SrLuS2 (R-3m) was studied in DFT (PBEsol), where its resistivity at 300 K of a square wire 8 nm wide equals 36.6 μΩ cm.
Ti6AuBi (Pm-3) was studied in r2SCAN meta-GGA, where its density equals 8.27 g/cm³, its energy above competing phases equals 15 meV/atom, its cohesive energy equals 4.50 eV/atom and its states at Fermi level equals 0.76 per eV per atom.